First-principles data

HSE06 run on 4H-SiC (P6_3mc, No. 186), pair made of Al substituting for Si and vanadium substituting for Si, most stable configuration of each charge state (remark: the pair may not be bound; not checked against measurements) finished: V_rel (q = -2, EF = VBM) = 10.2 Å3, relaxation volume in charge state -2 with the Fermi level at the conduction band minimum = 9.5 Å3, formation energy shift per percent of tensile biaxial (001) strain, q = -2, at EF = EV = -246 meV/%, lowest slope of formation energy vs. tensile strain among defect orientations, uniaxial stress along [100], charge -2, Fermi level at the valence band maximum = -98 meV/%, formation energy change per unit tensile strain under [100] uniaxial stress, highest value over orientations, q = -2, EF at the valence band maximum = -95 meV/%
HSE06 run on zinc-blende GaP (F-43m), vanadium (V, which isn't a vacancy) on Ga's site, in its lowest form at each charge (remark: not checked against measurements) finished: V_rel (q = -1, EF = VBM) = 3.7 Å3, relaxation volume in charge state -1 with the Fermi level at the conduction band minimum = 7.0 Å3, formation energy shift per percent of tensile biaxial (001) strain, q = -1, at EF = EV = -23 meV/%, lowest slope of formation energy vs. tensile strain among defect orientations, uniaxial stress along [110], charge -1, Fermi level at the valence band maximum = -24 meV/%, formation energy change per unit tensile strain under [110] uniaxial stress, highest value over orientations, q = -1, EF at the valence band maximum = 1 meV/%
r2SCAN run on α-quartz GeO2 (P3121), interstitial Au, in the lowest form on its migration path (remark: a rival form or path lies close; not checked against measurements) finished: V_rel (q = +1, EF = VBM) = 20.9 Å3, relaxation volume in charge state +1 with the Fermi level at the conduction band minimum = 27.6 Å3
HSE06 run on wurtzite GaN (P6_3mc, No. 186), pair made of Ca substituting for Ga and Mn substituting for Ga, most stable configuration of each charge state (remark: not checked against measurements) finished: Ω_rel at q = 0 = 9.8 Å3, formation energy sensitivity to equibiaxial tensile strain in the (001) plane for the defect with charge 0, ∂E_form/∂ε = -259 meV/%, lowest slope of formation energy vs. tensile strain among defect orientations, uniaxial stress along [100], charge 0 = -116 meV/%, dE_f/dε for uniaxial stress ∥ [100] (ε > 0 in tension, q = 0, max. over orientations) = -74 meV/%
DD-r2SCAN run on alpha-quartz SiO2 (P3221), Sn on Si's site next to interstitial Na, in its lowest form at each charge (remark: not checked against measurements) finished: V_rel (q = +1, EF = VBM) = 25.9 Å3, relaxation volume in charge state +1 with the Fermi level at the conduction band minimum = 46.5 Å3, formation energy shift per percent of tensile biaxial (001) strain, q = +1, at EF = EV = -110 meV/%, lowest slope of formation energy vs. tensile strain among defect orientations, uniaxial stress along [100], charge +1, Fermi level at the valence band maximum = -81 meV/%, formation energy change per unit tensile strain under [100] uniaxial stress, highest value over orientations, q = +1, EF at the valence band maximum = 21 meV/%
HSEsol run on m-HfO2, pair made of Ta substituting for Hf and Y substituting for Hf, most stable configuration of each charge state (remark: not checked against measurements) finished: V_rel (q = -1, EF = VBM) = 6.5 Å3, relaxation volume in charge state -1 with the Fermi level at the conduction band minimum = 4.7 Å3
r2SCAN run on TaN (P-62m, No. 189), Br interstitial migration, kick-out configuration with Br in place of N at the energy minimum, taken at the highest saddle for 3D migration, with 5 Ta and 4 N around Br and host N away from the lattice positions (remark: rough, from a coarse k-mesh) finished: relaxation volume ΔV_rel = 26.8 Å3
r2SCAN run on anatase TiO2 (I4_1/amd, No. 141), interstitial Fe atom, lowest-energy structure on the migration pathway (remark: not checked against measurements) finished: V_rel (q = +3, EF = VBM) = 11.9 Å3, relaxation volume in charge state +3 with the Fermi level at the conduction band minimum = 10.3 Å3
r2SCAN run on diamond cubic Si (Fd-3m, No. 227), pair made of substitutional Au and substitutional C, most stable configuration of each charge state (remark: the spin is unsure) finished: V_rel (q = -1, EF = VBM) = -21.6 Å3, relaxation volume in charge state -1 with the Fermi level at the conduction band minimum = -18.7 Å3, formation energy shift per percent of tensile biaxial (001) strain, q = -1, at EF = EV = 165 meV/%, lowest slope of formation energy vs. tensile strain among defect orientations, uniaxial stress along [110], charge -1, Fermi level at the valence band maximum = 37 meV/%, formation energy change per unit tensile strain under [110] uniaxial stress, highest value over orientations, q = -1, EF at the valence band maximum = 118 meV/%
r2SCAN run on alpha-Al2O3 (R-3c, No. 167), interstitial Au atom, most stable configuration of each charge state (remark: a doubtful state; not checked against measurements) finished: V_rel (q = -1, EF = VBM) = 26.8 Å3, relaxation volume in charge state -1 with the Fermi level at the conduction band minimum = 18.8 Å3, formation energy shift per percent of tensile biaxial (001) strain, q = -1, at EF = EV = -735 meV/%, lowest slope of formation energy vs. tensile strain among defect orientations, uniaxial stress along [100], charge -1, Fermi level at the valence band maximum = -345 meV/%, formation energy change per unit tensile strain under [100] uniaxial stress, highest value over orientations, q = -1, EF at the valence band maximum = -197 meV/%
HSE06 run on C (Fd-3m, No. 227), interstitial Ru atom, lowest-energy structure on the migration pathway (remark: a rival form or path lies close; the same calculation in r2SCAN missed its lab check) finished: Ω_rel at q = 0 = 21.7 Å3
HSE06 run on Si2N2O (Cmc2_1, No. 36), pair made of F substituting for O and P substituting for Si, most stable configuration of each charge state (remark: not checked against measurements) finished: V_rel (q = -2, EF = VBM) = 18.6 Å3, relaxation volume in charge state -2 with the Fermi level at the conduction band minimum = 0.1 Å3, formation energy shift per percent of tensile biaxial (001) strain, q = -2, at EF = EV = -246 meV/%, formation energy change per unit tensile strain under [100] uniaxial stress, q = -2, EF at the valence band maximum = -97 meV/%
r2SCAN run on MoN (Pnma, No. 62), Br bound to the N vacancy, Br adjacent to 6 Mo and 8 N (remark: rough, from a coarse k-mesh) finished: relaxation volume ΔV_rel = 14.3 Å3
DD-r2SCAN run on beta-Ga2O3 (C2/m), Fe on Ga's site next to S on O's site, in its lowest form at each charge (remark: not checked against measurements) finished: Ω_rel at q = 0 = 12.7 Å3
DD-r2SCAN run on CaF2 (Fm-3m), Y on Ca's site next to interstitial F, in its lowest form at each charge (remark: not checked against measurements) finished: Ω_rel at q = 0 = 3.4 Å3, min. slope of formation energy vs. (001) biaxial tensile strain across orientational variants of the defect, charge 0 = -32 meV/%, max. slope of formation energy vs. (001) biaxial tensile strain across orientational variants of the defect, charge 0 = -27 meV/%, lowest slope of formation energy vs. tensile strain among defect orientations, uniaxial stress along [110], charge 0 = -9 meV/%, dE_f/dε for uniaxial stress ∥ [110] (ε > 0 in tension, q = 0, max. over orientations) = -8 meV/%
RPBE run on bcc Fe (Im-3m), Rh on Fe's site (remark: this method missed its lab check) finished: relaxation volume ΔV_rel = 6.6 Å3, strain derivative of the formation energy under tensile biaxial strain in the (110) plane = -81 meV/%, strain coefficient of the formation energy for uniaxial stress along [100], tension positive = -22 meV/%